DFT results

r²SCAN run on Au1 Eu1 Sn1 (Imm2, no. 44) finished: absolute local spin moment on Eu including SOC = 6.79 μB
r²SCAN run on Au1 Mn4 S8 (F-43m, no. 216) finished: absolute local spin moment on Mn including SOC = 3.32 μB, net μ_spin (SOC) = 13.00 μB per formula unit
r²SCAN run on Al1 Ir1 Ni1 Sc1 (F-43m, no. 216) finished: absolute local spin moment on Ni including SOC = 0.32 μB, net μ_spin (SOC) = 0.36 μB per formula unit
r2SCAN+rVV10 run on KNpSn2Cl8 (P-1) finished: absolute local spin moment on Np including SOC = 3.56 μB, net μ_spin (SOC) = 3.88 μB per formula unit
r2SCAN+rVV10 run on Pu2 Rb1 Se6 Tl3 (C2/m, no. 12) finished: absolute local spin moment on Pu including SOC = 4.31 μB, net μ_spin (SOC) = 0.17 μB per formula unit
r2SCAN+U run on Ag2 F8 Ni1 Sn1 (P2/m, no. 10) finished: absolute local spin moment on Ni including SOC = 1.71 μB
r2SCAN+rVV10 run on Pt1 Te4 V1 (P2/m, no. 10) finished: absolute local spin moment on V including SOC = 1.92 μB
r2SCAN+U run on Ag2 Cu1 O6 Pu1 (C2/m, no. 12) finished: absolute local spin moment on Cu including SOC = 0.32 μB, absolute local spin moment on Pu including SOC = 1.19 μB, net μ_spin (SOC) = 0.98 μB per formula unit
r2SCAN+U run on K2 Mn1 O12 U3 (R-3m, no. 166) finished: absolute local spin moment on Mn including SOC = 2.59 μB
r2SCAN+U run on F6 Hf1 Ni1 (Fm-3m, no. 225) finished: absolute local spin moment on Ni including SOC = 1.77 μB
r2SCAN+U run on PbCo2(HPO3)3 (Cm) finished: absolute local spin moment on Co including SOC = 2.63 μB
r2SCAN+U run on Rb2PuO3 (C2/m) finished: absolute local spin moment on Pu including SOC = 3.46 μB, net μ_spin (SOC) = 3.86 μB per formula unit
r2SCAN+U run on MgFeNpO6 (P-31c) finished: absolute local spin moment on Fe including SOC = 4.04 μB
r²SCAN run on Fe5 Pt1 Rh6 (Cmmm, no. 65) finished: absolute local spin moment on Pt including SOC = 0.23 μB, net μ_spin (SOC) = 22.80 μB per formula unit
r²SCAN run on B4 U1 V1 (Pbam, no. 55) finished: absolute local spin moment on U including SOC = 1.24 μB
r2SCAN+U+rVV10 run on Na6TiI8 (R-3m) finished: absolute local spin moment on Ti including SOC = 1.74 μB, net μ_spin (SOC) = 2.00 μB per formula unit